Computed values

Formula; Symmetry; System; Functional; Remark; net moment change per monovacancy (ΔM_vac) [Bohr magnetons]
monoclinic Lu3Zr4N8; C2/m; neutral missing N atom; r²SCAN; -; 1
V2GaN MAX phase; -; neutral missing N atom; r²SCAN; -; 0.00
cubic Ca6HfO8; Fm-3m; neutral missing O atom; r²SCAN; -; 0.00
orthorhombic PrMoN2; Pnma; neutral missing N atom; r²SCAN; 4f moments left out; 0.00
tetragonal CuInSiS4; I-4; neutral missing S atom; HSE06; -; 0.00
orthorhombic K2MgTe2; Ibam; neutral missing Mg atom; r2SCAN+rVV10; -; 0.00
orthorhombic NbNi2Ir; Cmcm; neutral missing Nb atom; r²SCAN; -; 1.38
orthorhombic La3BiO7; Cmcm; neutral missing Bi atom; r²SCAN; -; 1
orthorhombic Rb2Zn3S4; Ibam; neutral missing Zn atom; r²SCAN; -; 0.00
Ga2VO4; P4122; neutral V vacancy; r2SCAN+U; -; 1
tetragonal SrCo2(AsO4)2; I41cd; neutral missing O atom; r2SCAN+U; -; 0.00
monoclinic TiTeSe; P21/m; neutral missing Se atom; r2SCAN+rVV10; -; 0.00
monoclinic Cu2CdGeTe2Se2; C2; neutral missing Se atom; r2SCAN+rVV10; -; 0.00
orthorhombic Pd5Ga3; Pbam; neutral missing Pd atom; r²SCAN; -; 0.00
monoclinic HfSi2O6; C2/c; neutral missing O atom; r²SCAN; -; 0.00
Zn2Fe3CrO8; R-3m; neutral O vacancy; r2SCAN+U; -; -2
hexagonal RaPd6Ga4; P-6m2; neutral missing Ga atom; r²SCAN; -; 0.00
inverse Heusler Fe2CoGa; -; neutral missing Fe atom; r²SCAN; -; -1.37
rhombohedral Pb3CdSe4; R-3m; neutral missing Se atom; r²SCAN; -; 0.00
Sr3B2S6; C2/c; neutral B vacancy; r2SCANh; -; 1
CuPt-ordered Ga2AsP; R3m; neutral missing Ga atom; r²SCAN; -; 0.74
double perovskite Sr2InReO6; -; neutral missing O atom; r²SCAN; -; 0.00
hexagonal Fe3GaGe2; P6/mmm; neutral missing Fe atom; r²SCAN; -; 2.17
tetragonal CuIn2AsS2; I-4m2; neutral missing Cu atom; r²SCAN; -; 0.00
cubic Mg6VO8; Fm-3m; neutral missing vanadium atom; r2SCAN+U; -; -5
tetragonal V2Os3Al; P4/mmm; neutral missing Al atom; r²SCAN; -; 0.00
monoclinic Ti5N2; C2/c; neutral missing N atom; r²SCAN; -; 0.00
tetragonal Fe3Ni4Ga; I4/mmm; neutral missing Fe atom; r²SCAN; -; -3.17
orthorhombic Mg2CrN3; Cmc21; neutral missing N atom; r2SCAN+rVV10; -; 1
rhombohedral Y3InO6; R-3; neutral missing In atom; r²SCAN; -; 1
tetragonal CdZnS2; P-4m2; neutral missing Zn atom; r²SCAN; -; 0.00
arsenopyrite-type RuAsS; -; neutral missing As atom; r2SCAN+rVV10; -; 0.93